Simulation summary

| Formula | System | Theory | Remark | Initial-state Zn 1s binding energy relative to the average for zinc in the defect-free film [eV] | Initial-state Zn 1s core-level binding energy shift relative to the same atom in the defect-free structure [eV] |
|---|---|---|---|---|---|
| amorphous In-Zn oxide (In:Zn = 1:5) | Zn atom (bonded to 4 O; 3.95 Å from the defect) at an O vacancy holding one H (charge +1; as H on metal; the missing O was bonded to 4 Zn; nearest metals Zn at 1.9 Å, Zn at 2.0 Å, Zn at 2.1 Å, Zn at 3.1 Å and Zn at 3.1 Å) | r2SCAN | not checked against measurements; a learned potential made the glass; without the cell's charged background, about 0.2 eV higher per unit of positive charge; with the core hole its sign may differ | 0.24 | -0.04 |
| amorphous indium gallium zinc oxide with an atomic ratio of In:Ga:Zn = 2:1:3 | Zn atom (bonded to 4 O; 3.94 Å from the defect) at an O vacancy (charge 0; the missing O was bonded to 1 In, 1 Ga and 2 Zn; nearest metals Zn at 1.6 Å, Zn at 1.6 Å, In at 2.0 Å, Ga at 2.3 Å and Zn at 3.3 Å) | r2SCAN | not checked against measurements; a learned potential made the glass; with the core hole its sign may differ | -0.13 | 0.10 |
| a-In-Zn-O (cation ratio In:Zn = 1:2) | Zn atom (neighbours O at 1.94, 1.97, 2.08 and 2.22 Å; H at 1.75 Å; nearest metal Zn at 2.81 Å; 1.75 Å from the defect) at interstitial H (charge -1; as H on metal; nearest metals Zn at 1.8 Å, In at 2.0 Å, In at 2.1 Å, Zn at 2.9 Å and Zn at 2.9 Å) | r2SCAN | not checked against measurements; a learned potential made the glass; usually not the lowest form at this charge; includes a lasting rearrangement of the glass; without the cell's charged background, about 0.2 eV higher per unit of positive charge; with the core hole its sign may differ | 0.24 | 0.49 |
| a-Ga-Zn-O (cation ratio Ga:Zn = 1:2) | Zn atom (bonded to 4 O; 3.67 Å from the defect) at an O vacancy with one H 3.9 Å away (charge -1; as H on metal; the missing O was bonded to 4 Zn; the metals nearest to the vacant site are Zn at 1.6 Å, Zn at 1.8 Å, Zn at 1.9 Å, Zn at 2.1 Å and Zn at 2.9 Å) | r2SCAN | not checked against measurements; a learned potential made the glass; it may ionize in a larger cell; metals trap two of the electrons, and in HSE06 such forms are almost never as stable as charge +1; without the cell's charged background, about 0.2 eV higher per unit of positive charge; with the core hole its sign may differ | -0.11 | -0.28 |
| a-Ga-Zn-O (cation ratio Ga:Zn = 1:5) | Zn atom (bonded to 4 O; 2.87 Å from the defect) at interstitial H (charge -1; as H on metal; nearest metals Zn at 1.6 Å, Zn at 1.6 Å, Zn at 2.8 Å, Zn at 2.9 Å and Zn at 3.2 Å) | r2SCAN | not checked against measurements; a learned potential made the glass; usually not the lowest form at this charge; includes a lasting rearrangement of the glass; without the cell's charged background, about 0.2 eV higher per unit of positive charge; with the core hole its sign may differ | -0.06 | -0.12 |
| amorphous InGaZnO4 (cooled at 3 K/ps) | Zn atom (bonded to 5 O; 2.44 Å from the defect) at interstitial H (charge -1; as a hydroxyl; nearest metals Ga at 2.4 Å, Zn at 2.4 Å, In at 2.5 Å, In at 2.8 Å and Ga at 3.3 Å) | r2SCAN | not checked against measurements; a learned potential made the glass; it may ionize in a larger cell; metals trap two of the electrons, and in HSE06 such forms are almost never as stable as charge +1; includes a lasting rearrangement of the glass; without the cell's charged background, about 0.2 eV higher per unit of positive charge; with the core hole its sign may differ | 0.07 | -0.29 |
| amorphous indium gallium zinc oxide with an atomic ratio of In:Ga:Zn = 2:1:2 | Zn atom (bonded to 4 O; 2.95 Å from the defect) at interstitial H (charge +1; as a hydroxyl; nearest metals Ga at 2.4 Å, Zn at 2.4 Å, Ga at 2.9 Å, Zn at 3.0 Å and In at 3.3 Å) | r2SCAN | not checked against measurements; a learned potential made the glass; without the cell's charged background, about 0.2 eV higher per unit of positive charge; with the core hole its sign may differ | 0.60 | -0.13 |
| a-In-Zn-O (cation ratio In:Zn = 1:3) | Zn atom (bonded to 4 O; 2.48 Å from the defect) at interstitial H (charge +1; as a hydroxyl; nearest metals Zn at 2.3 Å, Zn at 2.5 Å, In at 2.8 Å, In at 2.8 Å and In at 3.0 Å) | r2SCAN | not checked against measurements; a learned potential made the glass; includes a lasting rearrangement of the glass; without the cell's charged background, about 0.2 eV higher per unit of positive charge; with the core hole its sign may differ | -0.01 | -0.23 |
| amorphous indium gallium zinc oxide with an atomic ratio of In:Ga:Zn = 1:3:6 | Zn atom (with a share of the trapped electrons; neighbours O at 1.94, 2.00 and 2.03 Å; nearest metal Zn at 2.45 Å; 1.77 Å from the defect) at an O vacancy (charge 0; the missing O was bonded to 4 Zn; nearest metals Zn at 1.6 Å, Zn at 1.8 Å, Zn at 1.8 Å, Zn at 2.9 Å and Zn at 3.1 Å) | r2SCAN | not checked against measurements; a learned potential made the glass; with the core hole its sign may differ | 0.49 | 0.72 |
| amorphous In-Ga-Zn oxide (In:Ga:Zn = 5:1:6) | Zn atom (bonded to 4 O; 2.44 Å from the defect) at interstitial H (charge +1; as a hydroxyl; nearest metals Zn at 2.4 Å, Zn at 2.4 Å, In at 2.6 Å, Ga at 2.7 Å and In at 2.9 Å) | r2SCAN | not checked against measurements; a learned potential made the glass; without the cell's charged background, about 0.2 eV higher per unit of positive charge; with the core hole its sign may differ | 0.57 | 0.62 |